Calculated properties

AuScLa (P4/nmm) / r²SCAN / Re(ε) at 633 nm: -0.62 / imaginary relative permittivity (2nk) at 633 nm: 23
ThAgRbSe3 (Cmcm) / r²SCAN+rVV10 / DOS-weighted average of E − E_VBM over occupied Th 5f states: -1.01 eV / Se 4p electron count per atom (filled states): 4.7 / DOS-weighted average of E − E_VBM over occupied Se 4p states: -1.76 eV
Ni2BaSb2 (C2/m) / r²SCAN / volume-normalised absorption cross-section of a small spherical particle in water over 400–700 nm: 22 μm²/μm³ / volume-normalised absorption cross-section of a small spherical particle in water over 700–1350 nm: 7.6 μm²/μm³
SnAuAs2 (C2/m) / r²SCAN / tin electric field gradient (V_zz): 12.7 ×10²¹ V/m² / asymmetry parameter of the electric field gradient at Sn: 0.75 / arsenic electric field gradient (V_zz): -9.79 ×10²¹ V/m² / asymmetry parameter of the electric field gradient at As: 0.64 / As quadrupolar coupling constant C_Q (absolute value): 73.6 MHz / frequency of the uppermost As NQR line: 39.3 MHz
Ti2Cu2La2Ba2O11 (P4/mmm) / r²SCAN+U / Cu quadrupolar coupling constant C_Q (absolute value): 61.4 MHz / frequency of the uppermost Cu NQR line: 30.7 MHz / titanium electric field gradient (V_zz): -4.05 ×10²¹ V/m² / asymmetry parameter of the electric field gradient at Ti: 0.00 / Ti quadrupolar coupling constant C_Q (absolute value): 24.2 MHz / frequency of the uppermost Ti NQR line: 5.19 MHz
Tl2AgAsCl6 (I4/m) / r²SCAN+rVV10 / shortest As–Cl distance: 2.49 angstrom / shortest Ag–Cl distance: 2.62 angstrom / shortest Tl–Cl distance: 3.26 angstrom
MoNbSe5 (P21/m) / r²SCAN+rVV10 / Mo quadrupolar coupling constant C_Q (absolute value): 2.75 MHz / frequency of the uppermost Mo NQR line: 0.800 MHz
Cd2K2PoO6 (C2/m) / r²SCAN / O 2p electron count per atom (filled states): 5.1 / DOS-weighted average of E − E_VBM over occupied O 2p states: -1.86 eV
FeCa2N2 (Pnma) / r²SCAN / mean Fe spin magnetic moment including the spin polarization it induces: 3.4 μB
LaSb3 (C2/m) / r²SCAN+rVV10 / electronic density of states at the Fermi level N(E_F): 0.36 per eV per atom
RhI3 (C2/m) / r²SCAN+rVV10 / single-crystal elastic constant C46: -0.5 GPa
ordered Hf0.75Zr0.25Al2 (P3m1) / r²SCAN / average interband contribution to Im(ε) in the 800–2500 nm range: 42